compound & space group & case & method & remark & result \\
\hline
rock-salt LaSe & Fm-3m & (110) surface, 8.5 Å film & PBEsol & - & mean nearest-neighbour distance 2.951 Å; slab thickness between the outermost nuclei 6.530 Å; minimum interatomic distance 2.884 Å \\
GaAl2N2As & P21 & - & PBE & - & frequency of the lowest Γ-point optical mode (negative values denote imaginary frequencies) 114.7 cm^-1; ⟨ε_∞⟩ 7.991 \\
MoWGe2Si2 & I41md & - & PBE & doubtful: it includes the strain energy of another functional's geometry & excess enthalpy over a mechanical mixture of I4mm WGeSi and I4mm MoGeSi -0.808 meV/atom \\
Mo2SSe3 & Pmn21 & - & PET-MAD-S 1.6+D3(BJ) (machine-learned potential) & - & volume 20.1 A^3/atom \\
ZnHgSeTe & R3m & (11-20) surface, 8.8 Å film & PBE & - & conduction band minimum below the vacuum level 4.26 eV \\
Pd4Se & P-421c & (001) facet, t_film = 8.5 Å & PBEsol & - & mean nearest-neighbour distance 2.445 Å; slab thickness between the outermost nuclei 6.964 Å; minimum interatomic distance 2.419 Å \\
SnS2 & Pa-3 & - & optB88-vdW & - & volume 22.4 A^3/atom \\
In2PAs & P-4m2 & - & r2SCAN & - & bulk elastic modulus 63 GPa \\
Ga2AlSbAs2 & I-4m2 & (100) surface, 4.1 Å film & optB88-vdW & doubtful: it includes the strain energy of another functional's geometry & surface energy σ 0.58 J/m^2 \\
LiAuO & I4/mmm & (100) facet, t_film = 9.2 Å & PET-OMat-S (machine-learned potential) & - & surface energy σ 1.66 J/m^2 \\
TiGeSi & Fdd2 & (100) facet, t_film = 6.2 Å & PBE & - & density of states within about 0.2 eV of the Fermi energy 0.764 states/eV per atom \\
Fe2AlB2 MAB phase & - & (100) facet, t_film = 5.8 Å & PET-OMat-S (machine-learned potential) & - & surface energy σ 2.80 J/m^2 \\
alpha-Sn & - & - & revPBE+D3(BJ) & doubtful & density of states within about 0.2 eV of the Fermi energy 0.050 states/eV per atom \\
Li3GdAg4 & Im-3m & - & WC & doubtful: it includes the strain energy of another functional's geometry & excess enthalpy over a mechanical mixture of Pm-3m GdAg and Pm-3m LiAg 120.6 meV/atom \\
InSb3Te6 & Cm & two-dimensional structure, 1L & PBE+D3(BJ) & - & mean nearest-neighbour distance 2.979 Å; out-of-plane distance between the outermost atoms 7.352 Å; length of lattice vector a 4.238 Å; unit-cell parameter b 7.272 Å \\
CaNiPI & R3m & two-dimensional structure, 3 monolayers & PBE+D3(BJ) & - & energy of cleavage 0.40 J/m^2 \\